Computed values

a mean-field microkinetic model on optB88-vdW//rev-vdW-DF2 (worse than guessing on published processes) gives thermal-mode ALD Ru on Ru(0001) (precursor: Ru(CH₂CHCHCH₂)(CO)₃, co-reactant: H₂O) (doses: 10 Pa for 2 s then 100 Pa for 10 s, with 5 s purges) (remark: this model missed its lab check; the precursor already loosens a ligand as it lands; the model has no sink for the precursor's carbon, so any that stays limits growth; self-limited growth, with solid C favoured) a net GPC (Ru, 300 °C) of 2.2 atoms/nm².